crystal & system & method & remark & shortest edge length of the pseudo-cubic unit cell [Å] & intermediate pseudo-cubic cell parameter [Å] & max(a_pc, b_pc, c_pc) [Å] \\
\hline
t-phase (P42/nmc) HfO₂ with Gd and Si dopants on 6.25% and 3.12% of the cation sites and compensating vacancies on 1.56% of the O sublattice & fully relaxed, single Hf₂₉Gd₂SiO₆₃ SQS & LDA & not checked against measurements & 5.029 & 5.029 & 5.081 \\
polar Pca2₁ ZrO₂ containing Mg on 3.12% of cation sites together with compensating O-site vacancies on 1.56% of O sites & polar-phase (001) in-plane lattice, ε_∥ = -2%, this phase in its lowest-energy epitaxial orientation, single quasirandom Zr₃₁MgO₆₃ supercell & LDA & not checked against measurements & 4.914 & 5.099 & 5.228 \\
Ce-alloyed polar Pca2₁ Hf₀.₅Zr₀.₅O₂ with Ce on 6.25% of cation sites & polar-phase (111) in-plane lattice, ε_∥ = +3%, this phase in its lowest-energy epitaxial orientation, single quasirandom Hf₁₅Zr₁₅Ce₂O₆₄ supercell & LDA & not checked against measurements & 5.092 & 5.093 & 5.277 \\
tetragonal (P42/nmc) ZrO₂ with uncompensated O vacancies on 3.12% of the O sites & lattice-matched to the (001) plane of the polar phase at -2% biaxial strain, in its own lowest-energy orientation, Zr₃₂O₆₂ supercell & LDA & not checked against measurements & 4.917 & 5.058 & 5.108 \\
monoclinic (P21/c) HfO₂ where Gd occupies 6.25% of the cation sites and F occupies 3.12% of the anion sites & fully relaxed, single Hf₃₀Gd₂O₆₂F₂ SQS & HSE & not checked against measurements & 5.164 & 5.193 & 5.330 \\
tetragonal (P42/nmc) phase of ZrO₂ doped with Er on 6.25% of cation sites, with 1.56% of the O sites vacant for charge compensation & polar-phase (001) in-plane lattice, ε_∥ = +2%, this phase in its lowest-energy epitaxial orientation, single quasirandom Zr₃₀Er₂O₆₃ supercell & r²SCAN & not checked against measurements; the tetragonal cell is distorted, and is tetragonal only on average & 5.117 & 5.188 & 5.400 \\
polar orthorhombic HfO₂ (space group Pca2₁) & film constrained in plane to the (111) net of the polar phase, biaxially strained by +1%, in its own energetically favored orientation & r2SCAN+rVV10 & not checked against measurements & 5.039 & 5.060 & 5.256 \\
tetragonal (P42/nmc) Hf0.5Zr0.5O2 with Al on 6.25% of the cation sites and compensating vacancies on 1.56% of the O sites & clamped to the polar phase's (111) plane at -2% biaxial strain, in its own lowest orientation, one quasi-random Hf15Zr15Al2O63 cell & LDA & not checked against measurements; the tetragonal cell is distorted, and is tetragonal only on average & 5.019 & 5.035 & 5.121 \\
tetragonal (P42/nmc) ZrO2 with N on 3.12% of the anion sites and compensating vacancies on 1.56% of the O sites & clamped to the polar phase's (001) plane at -2% biaxial strain, in its own lowest orientation, Zr32O61N2 cell & GGA-PBEsol & not checked against measurements & 4.953 & 5.146 & 5.178 \\
ZrO₂:Yb (18.8 cat%) in the monoclinic P21/c phase with compensating V_O on 4.69% of sites & fully relaxed, single Zr₂₆Yb₆O₆₁ SQS & LDA & not checked against measurements; the monoclinic phase is strongly distorted & 5.143 & 5.145 & 5.268 \\
Ti-substituted Pbca HfO₂ (antipolar orthorhombic), Ti/(all cations) = 6.25% & polar-phase (001) in-plane lattice, ε_∥ = -2%, this phase in its lowest-energy epitaxial orientation, single quasirandom Hf₃₀Ti₂O₆₄ supercell & LDA & not checked against measurements & 4.859 & 5.067 & 5.164 \\
Ba-doped antipolar orthorhombic Pbca HfO₂ with 3.12% Ba on the cation sites and 1.56% charge-compensating O vacancies on the O sites & polar-phase (111) in-plane lattice, ε_∥ = 0%, this phase in its lowest-energy epitaxial orientation, single quasirandom Hf₃₁BaO₆₃ supercell & LDA & not checked against measurements & 4.966 & 5.033 & 5.201 \\
Lu-doped Pbcn HfO₂ (6.25 cat.% Lu) with compensating O vacancies on 1.56% of O sites & fully relaxed, single Hf₃₀Lu₂O₆₃ SQS & r²SCAN & not checked against measurements & 4.933 & 5.232 & 5.717 \\
tetragonal (P42/nmc) phase of Hf₀.₅Zr₀.₅O₂ doped with Zn on 3.12% of cation sites, with 1.56% of the O sites vacant for charge compensation & fully relaxed, single Zr₁₆Hf₁₅ZnO₆₃ SQS & r2SCAN+rVV10 & not checked against measurements & 5.069 & 5.069 & 5.182 \\
t-phase (P42/nmc) Hf₀.₅Zr₀.₅O₂ with Al and Sc dopants on 3.12% and 3.12% of the cation sites and compensating vacancies on 1.56% of the O sublattice & fully relaxed, single Hf₁₅Zr₁₅AlScO₆₃ SQS & GGA-PBEsol & not checked against measurements; the tetragonal cell is distorted, and is tetragonal only on average & 5.053 & 5.067 & 5.156 \\
antipolar orthorhombic (Pbca) Hf0.5Zr0.5O2 with Ca on 3.12% of the cation sites and compensating vacancies on 1.56% of the O sites & clamped to the polar phase's (001) plane at -1% biaxial strain, in its own lowest orientation, one quasi-random Zr16Hf15CaO63 cell & r²SCAN & not checked against measurements & 5.005 & 5.125 & 5.216 \\
Hf₀.₅Zr₀.₅O₂:Y (6.25 cat%) in the monoclinic P21/c phase with compensating V_O on 1.56% of sites & polar-phase (001) in-plane lattice, ε_∥ = -2%, this phase in its lowest-energy epitaxial orientation, single quasirandom Hf₁₅Zr₁₅Y₂O₆₃ supercell & LDA & not checked against measurements & 4.912 & 5.103 & 5.339 \\
yttrium and phosphorus co-doped tetragonal-phase Hf₀.₅Zr₀.₅O₂ (P42/nmc), at 9.38% and 9.38% of cation sites, respectively & fully relaxed, single Hf₁₃Zr₁₃Y₃P₃O₆₄ SQS & GGA-PBEsol & not checked against measurements; the tetragonal cell is distorted, and is tetragonal only on average & 5.075 & 5.121 & 5.174 \\
scandium and tantalum co-doped tetragonal-phase Hf₀.₅Zr₀.₅O₂ (P42/nmc), at 6.25% and 6.25% of cation sites, respectively & fully relaxed, single Hf₁₄Zr₁₄Sc₂Ta₂O₆₄ SQS & r2SCAN+rVV10 & not checked against measurements & 5.056 & 5.060 & 5.187 \\
In,Nb:HfO₂, orthorhombic Pbcn, 12.5% In + 12.5% Nb on cation sites & fully relaxed, single Hf₂₄In₄Nb₄O₆₄ SQS & GGA-PBEsol & not checked against measurements & 4.890 & 5.194 & 5.730 \\
antipolar orthorhombic (Pbca) ZrO2 with Gd on 3.12% of the cation sites and Ta on 3.12% of the cation sites & stress-free, one quasi-random Zr30GdTaO64 cell & r2SCAN+rVV10 & not checked against measurements & 5.038 & 5.089 & 5.264 \\
Ce-substituted HfO₂ (monoclinic, P21/c) with a Ce cation fraction of 6.25% & polar-phase (111) in-plane lattice, ε_∥ = 0%, this phase in its lowest-energy epitaxial orientation, single quasirandom Hf₃₀Ce₂O₆₄ supercell & r²SCAN & not checked against measurements; the monoclinic phase is strongly distorted & 5.078 & 5.199 & 5.427 \\
polar Pca2₁ ZrO₂ containing Y on 6.25% of cation sites together with compensating O-site vacancies on 1.56% of O sites & polar-phase (111) in-plane lattice, ε_∥ = -1%, this phase in its lowest-energy epitaxial orientation, single quasirandom Zr₃₀Y₂O₆₃ supercell & LDA & not checked against measurements & 5.022 & 5.046 & 5.194 \\
tetragonal (P42/nmc) ZrO2 with N on 3.12% of the anion sites and H on 3.12% of the anion sites & Zr₃₂O₆₀N₂H₂ supercell, zero stress & HSE & not checked against measurements & 5.071 & 5.078 & 5.182 \\